According to r2SCAN molecular dynamics, a primary knock-on antimony atom in gallium antimonide [#216] (144-atom cell, T = 0 K, struck atom bound to 4 Ga atoms, initial momentum tilted about 3° from [111] and 68° from the direction of a bonding partner, Ga atom 4.5 Å forward along the recoil axis at a lateral offset of 2.3 Å) (remark: not checked against measurements; from the kinematics of one head-on collision with a free atom) has a minimum incident Xe ion energy to transfer the threshold displacement energy (any surviving defect) of 11.4 eV and a knock-on threshold E_th (incident electron energy, any stable defect) of 442 keV.

According to r2SCAN molecular dynamics, a primary knock-on aluminum atom in aluminum nitride [#186] (wurtzite, knock-on atom bonded to 4 N, 192-atom cell, 0 K, recoil along [-0.52 1 -0.48 0.13] (41° from a bond direction), path passing 0.4 Å from the Al atom 3.1 Å ahead) (remark: not checked against measurements; from the kinematics of one head-on collision with a free atom) has a minimum incident Xe ion energy to transfer the threshold displacement energy (any surviving defect) of 104 eV and a knock-on threshold E_th (incident electron energy, any stable defect) of 490 keV.

At the r2SCAN molecular dynamics level, a recoiling N atom in Si2N2O (sinoite structure, axes c < b < a, bonded to 3 Si, 200-atom cell at 0 K, kicked along [-0.36 -1 0.1], 69° from pointing at a bonded neighbour, on a line that passes 0.2 Å from the O atom 4.1 Å ahead) (remark: this method missed its lab check in oxides; from the kinematics of one head-on collision with a free atom) shows a minimum incident Xe ion energy to transfer the threshold displacement energy (any surviving defect) of 47.1 eV and a knock-on threshold E_th (incident electron energy, any stable defect) of 95.7 keV.